Simulation summary

| Formula | System | Theory | Isotropic ¹³C hyperfine coupling a [MHz] | Axial ¹³C hyperfine coupling b (A∥ = a + 2b) [MHz] | Net spin on the atom (in its Voronoi cell) [electrons] |
|---|---|---|---|---|---|
| 4H-silicon carbide | carbon self-interstitial adjacent to an interstitial oxygen atom, 4H polytype, charge -1, spin 1/2, about Cs symmetry, nucleus: C with 4 Si at 1.83 to 1.94 Å, 3.13 Å from the atom with the most spin, mean of 2 alike | PBEsol on HSE06 geometries | 26.8 | 2.57 | 0.025 |